gaseous HfCpH3⁻, doublet, anion of: (cyclopentadienyl)trihydridohafnium | ωB97X-D3(BJ) | θ_min(H–Hf–H) 102 degrees | largest H–Hf–H bond angle 103 degrees